Computed values

Within BLYP, Ge on the Si site (4-fold site) in Sr$_{2}$Cu$_{4}$ZnSi$_{3}$ [C222] (sublattice concentration 1/9) is found to have an electronic density of states near the Fermi level (within about 0.4 eV) of 0.404 states/eV per atom.
Within PBEsol, BaNi$_{3}$(10$\bar{1}$0) surface [R$\bar{3}$m] (slab thickness = 11.7 Å) is found to have a calculated E$_{g}$ of 0.00 eV.
Pd substituting for Ni in Y2NiAl4Si2 [C2/m] (1 in 4) was studied in LDA (remark: doubtful: it includes the strain energy of another functional's geometry), where its substitution energy equals -0.24 eV.
A 2D form of BiTeSe$_{4}$ [P2/m] (thickness of 4 layers) was studied in HSE06+D3(BJ), where its calculated E$_{g}$ equals 0.00 eV.
W on the Al site in zinc-blende aluminum monophosphide [F$\bar{4}$3m] (sublattice concentration 1/27) was studied in r2SCAN (remark: doubtful), where its substitution energy equals 3.84 eV.
PtPd5Ag4 [P4/mmm] was studied in MACE-MPA-0 (machine-learned potential), where its volume equals 16.4 Å³ per atom.
Within r2SCAN, Ba$_{2}$PN$_{3}$(001) surface [P$\bar{1}$] (slab thickness = 12.5 Å) is found to have a surface energy γ of 0.86 J/m^2.
CrMn$_{2}$Co(110) surface [P4/mmm] (slab thickness = 8.1 Å) was studied in PBEsol (remark: doubtful), where its surface energy γ equals 2.88 J/m^2.